First-principles data

| crystal | functional | volume [Å³/atom] |
|---|---|---|
| L12 Pt3Al | HISS+SOC | 14.4 |